| Compound | System | Method | Average QTAIM atomic charge of Hf [e] | Average QTAIM atomic charge of O [e] |
|---|---|---|---|---|
| orthorhombic (oIII, Pca2_1) HfO2 with 1.56% of its oxygen sites left vacant without charge compensation | Hf32O63 supercell in its lowest-energy orientation, clamped to the 0% biaxially strained (001) plane of the polar phase | r2SCAN+rVV10 | 2.69 | -1.37 |